Calculated properties

| Formula | Space group | Case | Functional | Result |
|---|---|---|---|---|
| GaAl3P4 | P-43m | As on Ga's site, an ordered alloy | r2SCAN | net atomic charge of As from Bader analysis, defect charge state +2 0.29 e; net atomic charge of As from Bader analysis, defect charge state +1 0.35 e; net atomic charge of As from Bader analysis, defect charge state 0 0.38 e |
| Ge4S3Se | P-1 | As-on-S substitution, ordered compound, not a random alloy, Wyckoff site 2i, 3 × Ge at d_avg = 2.44 Å | r2SCAN+rVV10 | net atomic charge of As from Bader analysis, defect charge state +1 -0.24 e; net atomic charge of As from Bader analysis, defect charge state -1 -0.62 e |